First-principles data

[r²SCAN] La7Rh3 (space group P63mc): closest La–Rh contact distance = 2.87 Å
[r²SCAN] Mg3Zr4 (space group P63/m): Zr 4d contribution to N(E_F) in states per eV per Zr atom = 1.04